First-principles data

Within DD-RSH-CAM, a carbon atom occupying a nitrogen lattice site in Al7ScN8 (Cm) (ordered alloy, site 4b, coordination 3 Al + 1 Sc, mean host bond length 1.91 Å) is found to have a distance from the C atom to its nearest neighbour, N (charge +5) of 1.34 Å, a displacement of the C atom from the lattice site (charge +5) of 1.66 Å, a distance from the C atom to its nearest neighbour, N (charge +4) of 1.46 Å, a displacement of the C atom from the lattice site (charge +4) of 1.58 Å, a distance from the C atom to its nearest neighbour, N (charge +3) of 1.54 Å and a displacement of the C atom from the lattice site (charge +3) of 1.52 Å.
A carbon interstitial in InN was studied in DD-RSH-CAM, where its distance from the C atom to its nearest neighbour, N (charge +4) equals 1.22 Å.